Relaxed structures from a DFT study of Cu on Zr's site in ZrO2 (P21/c)

They can include metastable forms and reference structures, such as a clean host or a free molecule. Learned potentials proposed many of the starting structures, and made any amorphous part.

A periodic cell (CuO96Zr47, charge -3), relaxed in HSE06:
144
Lattice="-4.2917 -10.4497 -5.2508 4.2917 -10.4497 5.2508 -11.1685 5.2249 5.2802" pbc="T T T"
Zr -3.391 -10.251 -3.737
O -4.967 -9.122 -2.706
O -4.517 -11.775 -2.454
O -4.499 -6.591 -2.501
O -2.619 -14.757 -1.837
O -7.789 -9.558 -1.805
O -2.614 -9.557 -1.834
O -2.645 -4.387 -1.818
Zr -6.07 -10.675 -1.504
Zr -6.048 -5.441 -1.524
Zr -3.826 -13.279 -1.099
Zr -8.97 -8.056 -1.079
Zr -3.815 -8.076 -1.096
O -2.11 -17.371 -0.766
O -7.27 -12.171 -0.776
O -2.126 -12.149 -0.78
O -12.378 -6.956 -0.781
O -2.103 -6.969 -0.794
O -7.246 -6.949 -0.788
O -5.386 -14.392 -0.122
O -0.242 -14.399 -0.127
O -10.521 -9.188 -0.103
O -5.396 -9.183 -0.099
O -0.214 -9.184 -0.124
O -10.51 -3.965 -0.105
O -5.392 -3.958 -0.11
O -0.226 -3.988 -0.121
O -0.169 -19.556 -0.011
O -4.921 -6.497 0.12
O -4.946 -11.719 0.154
O -10.065 -6.499 0.151
O -3.054 -13.957 0.797
O -8.205 -8.721 0.824
O -3.072 -8.743 0.8
O -13.293 -3.565 0.806
O -8.204 -3.489 0.826
O -3.062 -3.529 0.828
Zr -1.318 -18.085 1.103
Zr -6.518 -12.857 1.115
Zr -1.33 -12.834 1.104
Zr -11.657 -7.62 1.118
Zr -6.489 -7.615 1.109
Zr -1.338 -7.633 1.109
Zr -11.652 -2.401 1.12
Zr -6.485 -2.381 1.112
Zr -1.329 -2.359 1.061
Zr 0.913 -15.451 1.519
Zr -4.237 -15.449 1.539
Zr -4.258 -10.236 1.55
Zr -9.398 -5.004 1.547
Zr -4.25 -5.003 1.526
Zr 0.916 -4.987 1.513
Zr -4.248 0.234 1.54
Zr -9.409 -10.229 1.56
Zr 1 -10.237 1.564
O -2.53 -16.553 1.846
O -2.557 -11.362 1.848
O -7.689 -11.342 1.849
O -7.668 -6.094 1.816
O -2.538 -6.128 1.836
O -7.688 -0.877 1.835
O -12.811 -6.128 1.88
O -2.554 -0.893 1.857
O -5.794 -14.325 2.517
O -0.66 -14.341 2.492
O -10.956 -9.081 2.531
O -5.823 -9.106 2.52
O -0.781 -9.096 2.501
O -10.955 -3.882 2.529
O -5.81 -3.881 2.511
O -0.654 -3.876 2.503
O -5.817 1.356 2.52
O -5.352 -6.579 2.738
O -5.333 -17.019 2.774
O -5.369 -11.794 2.78
O -0.213 -11.797 2.752
O -10.506 -11.724 2.8
O -10.485 -6.554 2.78
O -0.208 -6.558 2.751
O -10.506 -1.348 2.778
O -5.373 -1.341 2.768
O -3.477 -14.777 3.444
O -8.638 -9.571 3.444
O -3.507 -9.575 3.442
O 1.532 -9.474 3.37
O -8.636 -4.344 3.445
O -3.491 -4.341 3.433
O -8.647 0.912 3.426
O -8.602 -14.791 3.451
Zr -6.918 -15.902 3.741
Zr -1.755 -10.655 3.721
Zr -6.918 -5.458 3.738
Zr -1.774 -5.44 3.726
Zr -6.95 -0.206 3.738
Zr -12.081 -10.671 3.769
Zr -6.934 -10.682 3.761
Zr -12.063 -5.452 3.764
Zr -12.071 -0.23 3.758
Zr 0.455 -8.052 4.146
Zr -9.856 -13.329 4.17
Zr -4.669 -13.276 4.174
Zr 0.528 -13.272 4.172
Zr -9.819 -8.054 4.183
Zr -4.69 -8.059 4.168
Zr -9.824 -2.837 4.184
Zr -4.688 -2.849 4.179
Zr -9.89 2.47 4.156
Cu 2.987 -10.474 4.298
O -8.075 -7.004 4.399
O 2.208 -12.286 4.475
O -8.12 -12.177 4.479
O -2.96 -12.166 4.472
O -2.96 -6.955 4.451
O -8.116 -1.705 4.46
O -6.229 -9.198 5.149
O -1.102 -9.177 5.148
O -6.254 -3.96 5.125
O -5.783 -6.481 5.33
O -10.938 -11.7 5.409
O -5.788 -11.726 5.402
O -0.631 -11.708 5.387
O -10.964 -6.513 5.386
O -0.662 -6.46 5.395
O -10.94 -1.282 5.406
O -5.785 -1.27 5.404
O -10.767 3.808 5.558
O -3.909 -3.518 6.049
O -9.067 -8.759 6.062
O -3.918 -8.716 6.06
O 1.22 -8.709 6.078
O -9.049 -3.476 6.053
O -9.014 1.664 6.057
Zr -7.345 -7.571 6.406
Zr -2.21 -7.598 6.367
Zr -7.336 -2.384 6.392
Zr -5.123 -10.207 6.811
Zr -5.169 -5.031 6.844
O -8.574 -6.15 6.905
O -8.555 -11.373 7.111
O -3.345 -6.082 7.082
O -8.554 -0.901 7.13
O -6.536 -3.742 7.717
O -6.726 -9.144 7.788
O -6.028 -6.676 7.881

A periodic cell (CuO96Zr47, net moment 1 μB), relaxed in HSE06:
144
Lattice="-4.2917 -10.4497 -5.2508 4.2917 -10.4497 5.2508 -11.1685 5.2249 5.2802" pbc="T T T"
Zr -3.381 -10.196 -3.71
O -4.946 -9.1 -2.743
O -4.497 -11.801 -2.499
O -4.498 -6.567 -2.492
O -2.621 -14.764 -1.835
O -7.769 -9.555 -1.827
O -2.614 -9.539 -1.831
O -2.624 -4.344 -1.827
Zr -6.059 -10.674 -1.52
Zr -6.061 -5.445 -1.519
Zr -3.813 -13.279 -1.091
Zr -8.969 -8.06 -1.084
Zr -3.811 -8.05 -1.084
O -2.106 -17.389 -0.797
O -7.251 -12.168 -0.79
O -2.099 -12.159 -0.785
O -12.432 -6.929 -0.773
O -7.259 -6.933 -0.775
O -2.099 -6.945 -0.776
O -0.283 -19.596 -0.145
O -5.371 -14.415 -0.119
O -0.217 -14.39 -0.123
O -10.543 -9.176 -0.1
O -5.371 -9.184 -0.117
O -0.225 -9.176 -0.108
O -10.532 -3.958 -0.105
O -5.378 -3.958 -0.123
O -0.235 -3.92 -0.141
O -4.927 -11.723 0.133
O -10.09 -6.498 0.147
O -4.924 -6.497 0.126
O 0.082 -1.154 0.102
O -3.045 -13.956 0.798
O -8.196 -8.74 0.794
O -3.036 -8.736 0.809
O -13.39 -3.506 0.792
O -8.197 -3.524 0.808
O -3.051 -3.501 0.777
Zr -1.335 -18.042 1.113
Zr -6.51 -12.853 1.107
Zr -1.338 -12.838 1.105
Zr -11.666 -7.607 1.119
Zr -6.491 -7.619 1.109
Zr -1.325 -7.605 1.106
Zr -11.658 -2.401 1.111
Zr -6.484 -2.403 1.113
Zr -1.355 -2.424 1.115
Zr -4.249 -15.452 1.533
Zr 0.926 -15.451 1.522
Zr -9.409 -10.213 1.548
Zr -4.24 -10.234 1.533
Zr 0.905 -10.21 1.531
Zr -4.241 -5.011 1.529
Zr 0.923 -4.985 1.516
Zr -4.255 0.218 1.541
Zr -9.407 -5.008 1.552
O -2.534 -16.56 1.839
O -7.695 -11.347 1.85
O -2.523 -11.345 1.846
O -2.525 -6.119 1.832
O -2.531 -0.893 1.818
O -7.708 -6.151 1.88
O -12.862 -6.112 1.862
O -7.677 -0.906 1.853
O -5.804 -14.33 2.513
O -0.652 -14.329 2.502
O -10.967 -9.082 2.53
O -5.794 -9.106 2.508
O -0.585 -9.103 2.533
O -10.977 -3.892 2.523
O -5.806 -3.894 2.505
O -0.66 -3.888 2.5
O -5.813 1.342 2.521
O -0.194 -11.797 2.743
O -5.348 -6.567 2.73
O -5.341 -17.021 2.764
O -5.358 -11.793 2.765
O -10.505 -11.72 2.788
O -10.523 -6.56 2.784
O -0.196 -6.574 2.754
O -10.505 -1.368 2.77
O -5.354 -1.348 2.762
O -8.615 -14.788 3.437
O -3.476 -14.772 3.423
O -3.456 -9.56 3.421
O -8.609 -9.509 3.427
O -8.64 -4.326 3.447
O -3.466 -4.33 3.406
O -8.635 0.908 3.432
O 1.721 -9.712 3.52
Zr -6.926 -15.902 3.732
Zr -6.93 -10.687 3.731
Zr -1.762 -10.683 3.744
Zr -1.752 -5.457 3.73
Zr -6.908 -5.439 3.741
Zr -6.919 -0.223 3.749
Zr -12.076 -10.656 3.755
Zr -12.073 -5.44 3.757
Zr -12.069 -0.226 3.752
Zr -9.849 -13.305 4.112
Zr 0.472 -13.285 4.133
Zr -4.65 -8.055 4.14
Zr -9.854 2.416 4.104
Zr -4.679 -13.291 4.164
Zr -9.831 -8.057 4.192
Zr 0.51 -8.078 4.178
Zr -4.667 -2.853 4.172
Zr -9.82 -2.828 4.18
O 2.203 -12.184 4.39
Cu 3.062 -10.6 4.446
O -8.127 -12.167 4.467
O -2.965 -12.165 4.477
O -2.941 -6.955 4.453
O -8.116 -1.715 4.467
O -8.149 -6.894 4.551
O -6.222 -9.187 5.131
O -1.077 -9.195 5.143
O -6.249 -3.961 5.118
O -5.753 -6.505 5.308
O -10.951 -11.715 5.405
O -5.796 -11.728 5.393
O -0.63 -11.732 5.38
O -10.937 -6.472 5.42
O -0.616 -6.512 5.38
O -5.782 -1.261 5.392
O -10.944 -1.246 5.399
O -3.908 -8.742 6.046
O -3.9 -3.528 6.036
O -9.039 -8.753 6.075
O 1.25 -8.732 6.06
O -9.099 -3.452 6.119
O -9.104 1.766 6.066
Zr -7.224 -7.695 6.355
Zr -2.203 -7.612 6.366
Zr -7.337 -2.378 6.385
Zr -5.082 -10.258 6.792
O -8.457 -6.071 6.759
Zr -5.162 -5.031 6.821
O -8.556 -11.373 7.122
O -3.367 -6.113 7.086
O -8.536 -0.859 7.105
O -6.538 -3.747 7.694
O -6.679 -9.191 7.766
O -6.107 -6.697 7.865

A periodic cell (CuO96Zr47, charge -1), relaxed in HSE06:
144
Lattice="-4.2917 -10.4497 -5.2508 4.2917 -10.4497 5.2508 -11.1685 5.2249 5.2802" pbc="T T T"
Zr -3.36 -10.262 -3.744
O -4.808 -8.999 -2.724
O -4.48 -11.76 -2.488
O -4.436 -6.539 -2.482
O -2.626 -14.781 -1.849
O -2.608 -9.573 -1.823
O -7.764 -9.545 -1.815
Cu -3.486 -7.993 -1.829
O -2.618 -4.33 -1.822
Zr -6.04 -5.469 -1.456
Zr -6.027 -10.631 -1.439
Zr -3.817 -13.28 -1.095
Zr -8.968 -8.062 -1.072
O -2.123 -7.093 -0.968
O -2.106 -17.376 -0.794
O -2.091 -12.176 -0.791
O -7.24 -12.149 -0.77
O -12.421 -6.945 -0.77
O -7.284 -6.946 -0.784
O -0.222 -19.639 -0.125
O -5.377 -14.418 -0.114
O -0.219 -14.408 -0.134
O -10.558 -9.184 -0.11
O -0.227 -9.202 -0.12
O -10.531 -3.953 -0.108
O -0.241 -3.964 -0.12
O -5.382 -3.886 -0.127
O -5.577 -9.298 0.037
O -4.888 -11.769 0.139
O -10.098 -6.491 0.146
O -5.065 -6.358 0.212
O -3.037 -13.982 0.79
O -8.257 -8.701 0.835
O -13.355 -3.503 0.828
O -8.202 -3.505 0.82
O -3.064 -3.468 0.811
O -3.067 -8.774 0.965
Zr -1.342 -18.035 1.084
Zr -6.48 -12.839 1.121
Zr -1.346 -12.835 1.115
Zr -1.472 -7.685 1.053
Zr -11.649 -7.631 1.117
Zr -6.438 -7.644 1.086
Zr -11.63 -2.395 1.114
Zr -6.481 -2.383 1.113
Zr -1.353 -2.371 1.117
Zr -4.23 -15.457 1.545
Zr 0.911 -15.431 1.514
Zr -9.389 -10.221 1.546
Zr -4.273 -10.204 1.527
Zr 0.899 -10.218 1.533
Zr -4.264 -4.995 1.53
Zr 0.866 -5.024 1.515
Zr -4.224 0.233 1.543
Zr -9.377 -5.015 1.556
O -2.524 -6.078 1.789
O -7.682 -0.884 1.847
O -2.494 -0.842 1.839
O -2.496 -16.569 1.862
O -2.539 -11.376 1.861
O -7.687 -11.34 1.855
O -12.834 -6.126 1.865
O -7.697 -6.131 1.873
O -5.799 -14.345 2.513
O -0.649 -14.335 2.504
O -10.969 -9.11 2.521
O -0.662 -9.104 2.508
O -10.961 -3.886 2.528
O -5.815 -3.874 2.521
O -0.663 -3.861 2.508
O -5.807 1.341 2.516
O -5.822 -9.097 2.592
O -5.36 -17.022 2.767
O -10.526 -11.798 2.77
O -5.378 -11.814 2.773
O -0.195 -11.789 2.757
O -10.513 -6.574 2.782
O -5.345 -6.568 2.795
O -0.211 -6.558 2.755
O -10.506 -1.347 2.757
O -5.345 -1.34 2.765
O -8.64 -14.785 3.448
O -3.473 -14.791 3.444
O 1.676 -9.538 3.418
O -3.48 -4.328 3.45
O -8.641 0.888 3.446
O -8.648 -9.571 3.461
O -3.517 -9.606 3.506
O -8.64 -4.329 3.451
Zr -6.922 -15.901 3.747
Zr -12.085 -10.659 3.735
Zr -1.785 -10.667 3.736
Zr -6.921 -5.457 3.737
Zr -1.769 -5.447 3.725
Zr -12.097 -0.241 3.733
Zr -6.922 -0.223 3.741
Zr -6.914 -10.668 3.752
Zr -12.062 -5.452 3.768
Zr 0.463 -8.046 4.142
Zr -9.83 -13.281 4.174
Zr -4.665 -13.292 4.166
Zr 0.477 -13.27 4.153
Zr -9.825 -8.057 4.177
Zr -4.679 -8.066 4.18
Zr -9.846 -2.833 4.177
Zr -4.664 -2.83 4.171
Zr -9.843 2.374 4.185
O -8.113 -12.182 4.473
O -2.959 -12.178 4.48
O 2.193 -12.154 4.463
O -2.944 -6.956 4.456
O -8.116 -6.944 4.495
O -8.129 -1.715 4.476
O -1.079 -9.163 5.14
O -6.235 -3.951 5.147
O -6.252 -9.181 5.183
O -10.94 -11.715 5.398
O -5.783 -11.716 5.393
O -0.631 -11.69 5.387
O -10.939 -6.497 5.411
O -5.79 -6.49 5.409
O -0.62 -6.494 5.394
O -11.023 -1.276 5.361
O -5.791 -1.266 5.392
O -10.937 3.945 5.405
O 1.263 -8.721 6.049
O -9.071 -8.709 6.084
O -3.919 -8.71 6.091
O -9.074 -3.499 6.068
O -3.911 -3.497 6.07
O -9.079 1.708 6.071
Zr -7.35 -7.609 6.386
Zr -2.192 -7.615 6.367
Zr -7.358 -2.388 6.367
Zr -5.109 -10.225 6.802
Zr -5.105 -4.998 6.795
O -8.536 -11.322 7.07
O -8.549 -6.108 7.114
O -3.389 -6.109 7.096
O -8.568 -0.898 7.094
O -6.685 -9.116 7.794
O -6.671 -3.88 7.774
O -6.223 -6.572 8.03
Zr -7.787 -5.442 9.002

A periodic cell (CuO96Zr47, charge -2, net moment 1 μB), relaxed in HSE06:
144
Lattice="-4.2917 -10.4497 -5.2508 4.2917 -10.4497 5.2508 -11.1685 5.2249 5.2802" pbc="T T T"
Zr -3.389 -10.223 -3.732
O -4.954 -9.115 -2.728
O -4.506 -11.796 -2.484
O -4.5 -6.584 -2.496
O -2.624 -14.765 -1.831
O -7.783 -9.563 -1.808
O -2.617 -9.552 -1.829
O -2.641 -4.371 -1.82
Zr -6.062 -10.675 -1.513
Zr -6.055 -5.444 -1.522
Zr -3.82 -13.281 -1.093
Zr -8.972 -8.058 -1.081
Zr -3.808 -8.064 -1.089
O -2.103 -17.384 -0.787
O -7.258 -12.174 -0.79
O -2.116 -12.152 -0.783
O -7.249 -6.951 -0.79
O -2.097 -6.959 -0.784
O -12.404 -6.94 -0.776
O -0.223 -19.563 -0.08
O -5.38 -14.404 -0.119
O -0.24 -14.395 -0.127
O -10.539 -9.181 -0.102
O -5.382 -9.183 -0.108
O -0.218 -9.177 -0.125
O -10.522 -3.961 -0.105
O -5.392 -3.962 -0.11
O -0.238 -3.953 -0.124
O -4.937 -11.719 0.141
O -10.076 -6.497 0.147
O -4.922 -6.499 0.125
O -3.053 -13.953 0.801
O -8.207 -8.723 0.815
O -3.05 -8.742 0.807
O -13.342 -3.531 0.807
O -8.209 -3.494 0.823
O -3.063 -3.526 0.819
Zr -1.324 -18.065 1.105
Zr -6.514 -12.853 1.111
Zr -1.329 -12.833 1.103
Zr -11.664 -7.61 1.119
Zr -6.492 -7.616 1.109
Zr -1.317 -7.637 1.113
Zr -11.654 -2.395 1.119
Zr -6.49 -2.386 1.116
Zr -1.35 -2.398 1.091
Zr -4.243 -15.45 1.535
Zr 0.915 -15.448 1.518
Zr -4.25 -10.233 1.544
Zr -9.404 -5.003 1.546
Zr -4.246 -5.015 1.535
Zr 0.916 -4.986 1.516
Zr -4.254 0.227 1.542
Zr 1.017 -10.264 1.582
Zr -9.41 -10.224 1.553
O -2.53 -16.551 1.837
O -2.543 -11.352 1.847
O -7.689 -11.341 1.843
O -7.677 -6.1 1.821
O -2.528 -6.134 1.839
O -7.69 -0.881 1.844
O -2.539 -0.887 1.84
O -12.843 -6.119 1.868
O -5.798 -14.324 2.516
O -0.661 -14.341 2.495
O -10.964 -9.08 2.527
O -5.814 -9.106 2.515
O -0.668 -9.108 2.523
O -10.967 -3.882 2.524
O -5.807 -3.884 2.511
O -0.661 -3.89 2.506
O -5.815 1.351 2.522
O -5.353 -6.577 2.738
O -5.335 -17.02 2.771
O -5.364 -11.791 2.774
O -0.215 -11.809 2.754
O -10.508 -11.726 2.793
O -10.508 -6.553 2.775
O -0.196 -6.574 2.753
O -10.51 -1.351 2.779
O -5.369 -1.342 2.767
O -8.606 -14.784 3.449
O -3.48 -14.779 3.44
O -8.638 -9.563 3.435
O -3.484 -9.563 3.434
O -3.482 -4.345 3.429
O -8.653 0.915 3.437
O 1.634 -9.604 3.491
O -8.645 -4.343 3.452
Zr -6.922 -15.899 3.736
Zr -1.756 -10.665 3.729
Zr -6.92 -5.456 3.737
Zr -1.763 -5.458 3.729
Zr -6.946 -0.213 3.742
Zr -12.078 -10.662 3.763
Zr -6.933 -10.679 3.752
Zr -12.067 -5.442 3.768
Zr -12.074 -0.224 3.758
Zr -9.854 -13.312 4.148
Zr -9.885 2.459 4.134
Zr -4.674 -13.279 4.171
Zr 0.495 -13.283 4.161
Zr -9.82 -8.052 4.181
Zr -4.684 -8.06 4.166
Zr 0.492 -8.085 4.154
Zr -4.681 -2.853 4.175
Zr -9.829 -2.837 4.187
Cu 3.089 -10.579 4.318
O -8.086 -6.99 4.413
O -8.121 -12.172 4.476
O -2.963 -12.166 4.473
O 2.164 -12.241 4.472
O -2.957 -6.957 4.458
O -8.119 -1.713 4.464
O -6.225 -9.198 5.143
O -1.089 -9.185 5.148
O -6.255 -3.958 5.124
O -5.781 -6.482 5.329
O -10.941 -11.701 5.408
O -5.792 -11.726 5.402
O -0.64 -11.717 5.391
O -10.949 -6.5 5.399
O -0.639 -6.485 5.388
O -10.939 -1.264 5.406
O -5.785 -1.265 5.397
O -10.961 3.97 5.426
O -3.907 -3.515 6.045
O -9.063 -8.76 6.057
O -3.914 -8.724 6.06
O 1.234 -8.718 6.079
O -9.067 -3.47 6.094
O -9.077 1.737 6.073
Zr -7.338 -7.58 6.396
Zr -2.205 -7.602 6.365
Zr -7.335 -2.383 6.389
Zr -5.12 -10.214 6.805
Zr -5.163 -5.029 6.834
O -8.555 -6.16 6.954
O -8.555 -11.368 7.117
O -3.346 -6.086 7.081
O -8.542 -0.872 7.111
O -6.543 -3.75 7.714
O -6.717 -9.143 7.784
O -6.036 -6.669 7.884
